Calculated properties

formula	symmetry	case	method	calculated widest gap near the Fermi level [eV]	calculated gap between filled and empty levels [eV]
AgAuGa2Se4	I-4	Cd incorporated on the Ag sublattice (Cd_{Ag}), 1/5 substitution	HSE06	0.646	0.000